First-principles data

| compound | symmetry | system | functional | result | experiment |
|---|---|---|---|---|---|
| CsYP2O7 | P21/c | (110) surface, ending in O over CsO and Cs, from the bulk band edges | r2SCAN | CBM depth below vacuum 0.72 eV | - |
| Ca2CuFeO3Se | P4/nmm | (001) surface, ending in half a plane of Cu over Se, from the bulk band edges | HSE06 | IP 5.63 eV | - |
| hexagonal diamond silicon | - | (0001) facet, Si-terminated, with Si beneath | r2SCAN | surface formation energy 1.85 J/m2 | Si (Fd-3m): surface energy = 1.24 J/m² (single crystal, solid-vapour) |
| BaYFe2O5 | P4/mmm | (112) facet, Fe-terminated, with 2 O beneath | r2SCAN+U | offset of the empty surface band minimum below the bulk CBM 0.16 eV; directionally averaged tensile surface stress -0.6 N/m | - |